DFT results

clean Si(001)-(2×1) surface, band of the Si-Si stretch of SiH3 bonded to Si (one mode per cell) at the reacting site after the step Si2H6(g) → Si2H5* + H* (at neighbouring atoms of two dimers in one row (bare Si and bare Ge)), 2.4 nm² cell by r2SCAN+rVV10 (remark: the product may have lower forms) -> avg. bond length (stretching bonds) 2.336 Å, interatomic force constant along the bond axis, from the Cartesian Hessian 9.5 eV/Å², relative weight of the specified vibration in the band 78 %
amorphous SiO2 with a surface OH density of 4.1 nm⁻², band of the Si-O stretch of OH bonded to Si (mixed with the motion of the slab's own bonds; 3 modes per cell) at the reacting site before the step O-H* + SiH3(NiPr2) → O-SiH3* + HNiPr2, 1.5 nm² cell by rev-vdW-DF2 (remark: one small patch, and a learned potential made the glass) -> avg. bond length (stretching bonds) 1.632 Å
AlN(10-10), with one NH2 on each top Al and one H on each top N, band of the Hf-Cl stretch of Cl bonded to Hf (one mode per cell) at the reacting site after the step N-H* + HfCl4 → N-HfCl3* + HCl, 0.9 nm² cell by r2SCAN+rVV10 (remark: the product may have lower forms) -> avg. bond length (stretching bonds) 2.355 Å
β-Si3N4(0001) with 6.0 NH2 and 6.0 NH per nm², band of the N-C stretch of CH3 bonded to N (the 3rd highest in wavenumber of 3 such; 2 modes per cell) at the reacting site after the step N-H* + Hf(NEtMe)4 → N-Hf(NEtMe)3* + HNEtMe, 1.5 nm² cell by r2SCAN+rVV10 (remark: the product may have lower forms) -> avg. bond length (stretching bonds) 1.457 Å, interatomic force constant along the bond axis, from the Cartesian Hessian 18.8 eV/Å², relative weight of the specified vibration in the band 27 %
hydroxylated monoclinic HfO2(-111), with 2.3 terminal OH and 2.3 bridging OH per nm², band of the O-H stretch of hydrogen-bonded OH bonded to two Hf (3 modes per cell), 1.3 nm² cell by r2SCAN+rVV10 -> avg. bond length (stretching bonds) 0.997 Å, interatomic force constant along the bond axis, from the Cartesian Hessian 34.0 eV/Å², hydrogen-to-oxygen distance in the hydrogen bond 1.73 Å
α-Al2O3(0001) (hydroxylated, bridging OH: 15.3 nm⁻²), band of the Al-O stretch of OH bonded to two Al (mixed with the motion of the slab's own bonds; 2 modes per cell) at the reacting site after the step O-H* + O-HfCl3* → (O)2HfCl2* + HCl (earlier: HfCl4 binds at O-H and loses Cl as HCl), 1.4 nm² cell by r2SCAN+rVV10 (remark: the product may have lower forms) -> avg. bond length (stretching bonds) 1.814 Å, interatomic force constant along the bond axis, from the Cartesian Hessian 11.1 eV/Å²
H-terminated Ge(100)-(2×1) (one H per dimer atom), band of the N-C stretch of CH2 bonded to C and N (mixed with the N-C stretch of CH3 bonded to N; skeletal bend at Hf bonded to Ge and three N; one mode per cell) at the reacting site after the step Ge-H* + Hf(NEtMe)4 → Ge-Hf(NEtMe)3* + HNEtMe, 1.3 nm² cell by DFT (PBEsol) (remark: the product may have lower forms) -> avg. bond length (stretching bonds) 1.450 Å